DFT results

- dangling bond of Si3≡C• type near the SiO2 interface with both polar faces of 4H-SiC (model 3), 0.9 Å into the 4H-SiC from interface 2, the C face, (000-1), of 4H-SiC against SiO2: r²SCAN (remark: one site in one model; the same calculation in HSE06 failed its lab check) transition level above valence band of 4H-SiC (0/-1) 1.42 eV